Crystal	Symmetry	Theory	Result
Ba2(C2O4)2·7H2O	C2/c	r2SCAN+rVV10	hole effective mass at 2° from the c axis 9.2 m₀; m*h,b 23 m₀; effective hole mass along a direction tilted 2° from the normal to the b–c plane 24 m₀
radium niobium oxide RaNb2O6	P2_1/c	r2SCAN	hole effective mass perpendicular to the bc plane 1.0 m₀; mh* (∥ c) 5.5 m₀; m*h,b 11 m₀